Computed values

Crystal  Space group  Theory  Result
Mg2CuSn  P21/m  DFT-r2SCAN  shear modulus 26.1 GPa; Young's modulus 68.4 GPa; Poisson ratio 0.31; density 4.90 g/cm³; hydrostatic bulk modulus 57.3 GPa; universal anisotropy index 1.6
Tl2CoI4  P21/m  r2SCAN+U+rVV10  electrons per atom (filled shells, Tl 6s) 2.0; band centre from the valence band top (filled shells, Tl 6s) -3.98 eV; electrons per atom (filled shells, Tl 6p) 0.9; electrons per atom (filled shells, Co 3d) 7.4; band centre from the valence band top (filled shells, Co 3d) -3.74 eV; electrons per atom (filled shells, I 5p) 5.3
Ga2 Ti1 V2  P4/mbm  DFT-r2SCAN  volume 15.1 Å³ per atom
C7H16N6O3  P-1  r2SCAN+rVV10  hole mass (at 3° from [110]) 4.3 m_e; hole mass (at 9° from [101]) 18 m_e
MnRhTiO6  P-31c  r2SCAN+U  electrons per atom (filled shells, O 2p) 4.8; band centre from the Fermi level (filled shells, O 2p) -3.76 eV
ErCoGa5  P4/mmm  DFT-r2SCAN  states at the Fermi level per eV per atom of its element (Er 5d) 0.28; states at the Fermi level per eV per atom of its element (Co 3d) 0.50; states at the Fermi level per eV per atom of its element (Ga 4s) 0.030; states at the Fermi level per eV per atom of its element (Ga 4p) 0.16
C11H13FO4  C2  r2SCAN + spin-orbit coupling  valence spin splitting 0.00 meV; conduction spin splitting 0.00 meV
CuZnNiF6  P42nm  r2SCAN+U  electron mass (in the ab plane) 2.6 m_e